Computed values

formula  case  method  remark  result
amorphous InGaZnO4 of low density (5.53 g/cm³)  Zn atom (bonded to 4 O at 1.91 to 2.03 Å) (the lower in coupling of 2 such), defect-free, quenched sample 1  DFT-r2SCAN  such values missed their lab check; a learned potential made the glass  quadrupole coupling C_Q of ⁶⁷Zn -21.8 MHz; field-gradient asymmetry η 0.43
amorphous In-Ga-Zn oxide (In:Ga:Zn = 1:1:2)  Zn atom (bonded to 4 O; 2.10 Å from the defect) at an O vacancy (charge 0; the missing O was bonded to 2 Ga and 1 Zn; nearest metals Ga at 1.4 Å, Ga at 1.4 Å, Zn at 2.1 Å, In at 3.1 Å and Zn at 3.2 Å)  LAK on r2SCAN geometries  such values missed their lab check; a learned potential made the glass  quadrupole coupling C_Q of ⁶⁷Zn 15.3 MHz
amorphous In-Zn mixed oxide with a molar In-to-Zn ratio of 1:5  Zn atom (bonded to 4 O at 1.94 to 2.12 Å), pristine structure from quench run 1  r2SCAN with semicore states  such values missed their lab check; a learned potential made the glass  quadrupole coupling C_Q of ⁶⁷Zn 39.6 MHz
amorphous In-Zn mixed oxide with a molar In-to-Zn ratio of 1:3  Zn atom (bonded to 4 O; 3.00 Å from the defect) at an O vacancy holding one H (charge -1; as H on metal; the missing O was bonded to 3 In and 1 Zn; nearest metals In at 1.7 Å, Zn at 2.0 Å, Zn at 2.2 Å, Zn at 2.7 Å and Zn at 3.0 Å)  LAK on r2SCAN geometries  such values missed their lab check; a learned potential made the glass; it may ionize in a larger cell; metals trap two of the electrons, and in HSE06 such forms are almost never as stable as charge +1  quadrupole coupling C_Q of ⁶⁷Zn -20.9 MHz
a-In–Ga–Zn–O with cation ratio In:Ga:Zn = 1:3:2  Zn atom (bonded to 4 O at 1.90 to 2.00 Å), pristine structure from quench run 1  HSE06 on r2SCAN geometries  such values missed their lab check; a learned potential made the glass  quadrupole coupling C_Q of ⁶⁷Zn -18.7 MHz